hydroxylated monoclinic HfO2(-111), with 2.3 terminal OH and 2.3 bridging OH per nm², Hf atom (in C9H24HfN3O3; bonded to 3 N, and to 2 O of the surface) of the adsorbed product of the step O-Hf(NEtMe)3* + O3 → O-Hf(NEtMe)2(NMeCHMe-OOOH)* (earlier: Hf(NEtMe)4 binds at O-H and loses NEtMe as HNEtMe), coverage 0.76 per nm²
functional: r²SCAN ΔSCF on r²SCAN+rVV10 geometries
remark: its lab check passed, but had no case like this; its calibration, in a metal, may not carry over; the product may have lower forms; less sure for a transition metal in a compound
binding energy Eb of the hafnium 4f7/2 level with respect to the vacuum level of the surface without adsorbates (calibrated to one measured line): 20.83 eV